Calculated properties

formula & space group & system & method & remark & result \\
\hline
(010)-oriented orthorhombic CaMg$_{2}$S$_{3}$ surface & Immm & t$_{film}$ = 10.8 Å & HSE06 & - & ionization potential 5.8 eV \\
ZrSnTe$_{3}$S & - & ultrathin sheet & LDA & - & theoretical band-gap energy 0.0 eV \\
tetragonal SnHg$_{3}$Se$_{4}$ & I$\bar{4}$2m & In-on-Hg substitution (site 2 of 2), 1 out of 12 & r2SCAN & - & theoretical largest energy gap near the Fermi level 0.402 eV; theoretical HOMO-LUMO energy gap ΔE$_{HL}$ 0.000 eV \\
monoclinic LaRhSn$_{2}$ & C2/m & Ba-on-La substitution (14-fold site), 1 out of 8 & PBEsol & - & ΔE$_{sub}$ 0.6 eV \\
monoclinic Ti$_{2}$Te$_{3}$ & C2/m & - & PET-MAD-S 1.6 (machine-learned potential) & - & V/N 25 Å³ per atom \\
(10$\bar{1}$0)-oriented hexagonal K$_{2}$HfH$_{6}$ surface & P$\bar{6}$2m & t$_{film}$ = 10.9 Å & WC & - & theoretical E$_{g}$^dir 3.287 eV \\
trigonal VSi$_{2}$ & P3$_{2}$12 & - & LDA & - & density of states N(E) averaged over approximately E$_{F}$ ± 0.4 eV 0.467 states/eV per atom \\
tetragonal TiTaAl$_{4}$ & I$\bar{4}$m2 & neutral Al vacancy defect (next to 8 Al and 4 Ta), 24 atoms per supercell, pure elements as reference & TM & doubtful: it includes the strain energy of another functional's geometry & defect formation enthalpy ΔH$_{f}$ 1.9 eV \\
monoclinic ZrPd$_{6}$Au$_{2}$ & C2/m & - & PBEsol & - & density of states N(E) averaged over approximately E$_{F}$ ± 0.2 eV 0.443 states/eV per atom; Voigt–Reuss–Hill shear modulus 67.46 GPa; Hill-averaged Young's modulus 181.2 GPa; VRH Poisson's ratio 0.343; aggregate compressional wave velocity V$_{P}$ 4.606 km/s; v$_{t}$ (polycrystal) 2.253 km/s \\
(100)-oriented tetragonal AcOCl surface & P4/nmm & t$_{film}$ = 6.3 Å & optPBE-vdW & doubtful: it includes the strain energy of another functional's geometry & γ$_{surf}$ 0.9 J/m^2 \\
tetragonal CrNi$_{3}$ & P4/mmm & Co-on-Ni substitution (next to 12 Ni), 1 out of 27 & v2-sregTM & - & density of states N(E) averaged over approximately E$_{F}$ ± 0.4 eV 1.294 states/eV per atom; spin polarization near the Fermi level -20.75 %; largest local magnetic moment (spin contribution) 1.820 Bohr magnetons \\
Sc14Hf14Ir19Pd2 & P1 & far pair & r2SCAN & - & density of states N(E) averaged over approximately E$_{F}$ ± 0.4 eV 0.365 states/eV per atom \\